wurtzite GaN (space group P63mc), vacancy of Ga next to a vacancy of N, net spin 1 μB at charge +1 and 0 μB at charge 0; DD-r²SCAN + one-dimensional multiphonon theory with HSE06 coupling (remark: other routes probably dominate; depends on where the coupling is taken; such values missed their lab check badly, and real capture can be far faster); direct multiphonon electron capture cross-section at 300 K, charge state +1: 1.6e-22 cm²
monoclinic HfO₂ (space group P2₁/c), missing hafnium atom, net spin moment: 1 μB for charge +1, 0 μB for charge 0; HISS + one-dimensional multiphonon theory with HSE06 coupling (remark: the same atoms are lower as another defect; the host also self-traps holes; such values missed their lab check badly, and real capture can be far faster); σ_p (direct multiphonon, 300 K, q = 0): 6.7e-15 cm²
4H-SiC, interstitial gold atom, total magnetic moment 1 μB for q = 0 and 0 μB for q = -1, metastable configuration at q = 0; HISS + one-dimensional multiphonon theory with HSE06 coupling (remark: one charge is never the lowest (negative U); such values missed their lab check badly, and real capture can be far faster); direct multiphonon electron capture cross-section at 300 K, charge state 0: 8e-17 cm²
β-Si3N4 (space group P63/m), vacancy of N, on the N site with 3 Si neighbours at a mean 1.73 Å, net spin 0 μB at charge +1 and 1 μB at charge 0; HSE06 + one-dimensional multiphonon theory (remark: the carrier changes its orbital on the way; from an extrapolated curve; other routes probably dominate; such values missed their lab check badly, and real capture can be far faster); direct multiphonon electron capture cross-section at 300 K, charge state +1: 1.7e-21 cm²; direct multiphonon electron capture cross-section at 150 K, charge state +1: 4.7e-22 cm²; direct multiphonon electron capture cross-section at 450 K, charge state +1: 8e-21 cm²; direct multiphonon rate coefficient for electron capture at T = 300 K into the defect with initial charge q = +1: 2.3e-14 cm³/s; E_a of the electron capture cross section around 300 K, defect initially in charge state +1: 0.08 eV